Simulation summary

GLLB-SC run on zinc blende AlAs [F-43m] finished: computed minimum direct band gap = 3.124 eV; vs expt.: smallest direct gap = 3.13 eV (Γ point)
mBJ run on SrAl2HfO6 [R32] finished: computed energy band gap = 5.15 eV
GFN1-xTB (tight binding) run on hcp Ru [P63/mmc], ε_biax = -3.6% in the (11-20) plane, all other strains zero finished: E(ε) − E(0) = 72.01 meV atom⁻¹, average in-plane stress (tensile positive) = -25.66 GPa
DFT-PBE run on Pt3Fe [Cmmm] finished: DOS within ~0.2 eV of EF = 0.959 states/eV per atom, Fermi velocity averaged over the Fermi surface = 3.851 10⁵ m/s, spin polarisation near the Fermi level = -33.96 %, highest spin magnetic moment among all atomic sites = 3.167 μ_B; vs expt.: Pt3Fe (Cu3Au type, Pm-3m): ordered moment = 3.3 μB (for Fe, atomically ordered, neutron diffraction)
DFT-PBE run on BaSrNCl [R3m] finished: E_f = -1.43 eV atom⁻¹
DFT-PBE run on Ti2Mo2CN3 [P3m1], -1.5% strain applied along the [0001] axis finished: volume = 10.0 A^3/atom
PET-MAD-S 1.6 (machine-learned potential) run on CdCu4S5 [R3m] finished: volume = 18.6 A^3/atom
DFT-PBE run on HfMoN2 [P-6m2], -4.5% isotropic strain within the (0001) plane finished: DOS within ~0.2 eV of EF = 0.349 states/eV per atom, Fermi velocity averaged over the Fermi surface = 5.033 10⁵ m/s, E(ε) − E(0) = 101.5 meV atom⁻¹, average in-plane stress (tensile positive) = -30.16 GPa
WC run on RbKS3 [Cmc21], +3% uniaxial strain along [001] finished: computed energy band gap = 1.25 eV
DFT (LDA) run on Cs2FCl [P4/mbm] finished: E_f = -2.46 eV atom⁻¹
PET-MAD-S 1.6 (machine-learned potential) run on ordered Mg0.25Zn0.75S [P3m1], -3.6% axial strain along [0001] at fixed cross-section finished: E(ε) − E(0) = 11.12 meV atom⁻¹, uniaxial stress σ (positive in tension) = -4.902 GPa
DFT-PBEsol run on AlWN2 [P-3m1] finished: volume = 9.2 A^3/atom